Formula & Theory & Remark & Thermochemical onset at 0 K [eV] \\
\hline
the gas-phase dissociative ionization e⁻ + GaMe(SiMe3) → GaMe + SiMe3⁺ + 2 e⁻ & B2GP-PLYP-D3(BJ)//ωB97X-D3(BJ) & not checked against measurements & 7.44 \\